Within MS2, CuScNF in No. 156 is found to have a formation energy of -1.3 eV/atom.
ordered Mg0.5Cd0.5In0.5Ga1.5O4 in No. 160 was studied in SevenNet-l3i5 (machine-learned potential), where its formation energy equals -1.8 eV/atom.
AuCuSn2 in No. 164 was studied in PBE, where its formation energy equals -0.1 eV/atom.
ZnTeO4 in No. 216 was studied in PBE, where its formation energy equals -0.6 eV/atom.
Cu4GaNbO8 in I-4m2 was studied in PBEsol, where its formation energy equals -1.2 eV/atom.
Within PBEsol, PdZrP2 in No. 129 (remark: doubtful: it includes the strain energy of another functional's geometry) is found to have a formation energy of -0.9 eV/atom.
Within PBE, Hf2ZrTi2N5 in I4/mmm is found to have a formation energy of -1.7 eV/atom.
Within PBEsol, Rb2NaScF6 in Fm-3m is found to have a formation energy of -3.3 eV/atom.